Simulation summary

Crystal	Case	Method	Remark	Result
oxygen interstitial in a-InGaZnO4	at a site where it rests at charge 0 as a peroxide ion, with O bonded to In at 2.24 Å, In at 2.25 Å, In at 2.30 Å, and O bonded to Ga at 2.09 Å, Ga at 2.32 Å	HSE06 (relaxed in HSE06)	a learned potential made the glass; not checked against measurements, and a related check on crystals missed; one site in one model	acceptor level (0/−) below Ec 0.96 eV; double acceptor level (−/2−) below Ec 1.20 eV; transition level (0/2−) above Ev 1.34 eV; acceptor level (0/−) above Ev 1.46 eV; double acceptor level (−/2−) above Ev 1.22 eV
molecule of O2 occupying an interstice in an amorphous oxide of In and Zn in the atomic ratio 1:3	at a site beside a void where it rests at charge 0 as a triplet O2 molecule, with O bonded to no metal, and O bonded to Zn at 2.47 Å	HSE06	a learned potential made the glass; not checked against measurements, and a related check on crystals missed; one site in one model	acceptor level (0/−) below Ec 0.50 eV
F on O's site in amorphous In-Ga-Zn oxide (In:Ga:Zn = 2:2:1)	at an O site originally bonded to Ga at 1.83 Å, Ga at 1.87 Å, In at 2.19 Å	HISS	a learned potential made the glass; not checked against measurements; one site in one model	transition level (+/−) below Ec -0.36 eV